Simulation summary

| formula | space group | system | functional | remark | Fermi contact hyperfine constant of ⁷⁵As [MHz] | axial hyperfine interaction parameter b for ⁷⁵As (where A∥ = a + 2b) [MHz] |
|---|---|---|---|---|---|---|
| zinc-blende GaAs | F-43m | Ta on Ga's site, charge +1, spin 1/2, about D2d symmetry, nucleus: As with 4 Ga at 2.45 to 2.46 Å, 4.73 Å from the atom with the most spin, mean of 4 alike | r²SCAN on HSE06 geometries | the isotropic part lacks core polarization; in a test radical the isotropic part was over 25% off the all-electron value | -0.78 | 1.68 |